[r2SCAN meta-GGA] potassium aluminum sulfide (K3AlS3) (space group C2/m, #12): energy of formation = -1.50 eV per atom
[r2SCAN meta-GGA] lithium yttrium sulfide (LiYS2) (space group R-3m, #166): energy of formation = -2.12 eV per atom
[r2SCAN+rVV10] V2Pb3O8Cl2 (space group P2/c, #13): energy of formation = -1.87 eV per atom
[r2SCAN meta-GGA] Pt2In2Sn (space group P63/mmc): energy of formation = -0.56 eV per atom
[r2SCAN meta-GGA] Ta2Hg2O7 pyrochlore: energy of formation = -2.15 eV per atom
[r2SCAN meta-GGA] TmNiBN (space group P4/nmm): energy of formation = -1.27 eV per atom
[DFT (PBE)] TiPS (space group Immm): energy of formation = -1.08 eV per atom
[r2SCAN meta-GGA] intermetallic La2Pd2Cd (space group P4/mbm, #127): energy of formation = -0.80 eV per atom
[r2SCAN+rVV10] ordered AgI0.25Br0.75 (space group Pm-3m, #221): energy of formation = -0.39 eV per atom
[r2SCAN+rVV10] strontium tin sulfide (SrSn3S4) (space group P21, #4): energy of formation = -1.01 eV per atom
[DFT (PBE)] intermetallic NbRh (space group Pmma, #51): energy of formation = -0.40 eV per atom
[r2SCAN+rVV10] strontium oxide (Sr12O11) (space group P4/mmm, #123): energy of formation = -2.87 eV per atom